{"compound": "cubic Ir", "space_group": "Fm-3m", "system": "randomly placed Ge atoms on Ir sites, 2.9 defects per 100 lattice sites", "method": "DFT (PBEsol)", "closest Ge···Ge contact [Å]": 2.90, "d_min(Ge–Ir) [Å]": 2.61, "closest Ir···Ir contact [Å]": 2.67}